First-principles data

Q: What does transition-state theory on r2SCAN+rVV10 give for the reaction C5H9O2* + H2O → tBuCOOH + OH* at a full inhibitor layer of pivalic acid (bound by tBuCOOH + OH* → C5H9O2* + H2O; 3.3 per nm²) on amorphous HfO2 surface bearing 6.7 OH groups per nm² (1.19 nm² cell, gas at 10 Pa) (remark: this method missed its lab check on layers' densities and losses; a higher saddle may lie on the way; includes a rearrangement of the surface; one patch of a glass that a learned potential made)?
A: The log10 of the net rate per site in s⁻¹ at 150 °C, ignoring competing reactions is -3.3, the log10 of the net rate per site in s⁻¹ at 250 °C, ignoring competing reactions is -1.5, the log10 of the net rate per site in s⁻¹ at 350 °C, ignoring competing reactions is -0.6 and the log10 of the net rate per site in s⁻¹ at 450 °C, ignoring competing reactions is -0.3.